Calculated properties

formula  space group  functional  result
YPd  Pm-3m, No. 221  r²SCAN  NN Y–Pd separation 3.03 angstrom
FePtO4  I41md, No. 109  r2SCAN+U  calculated band gap 0.00 eV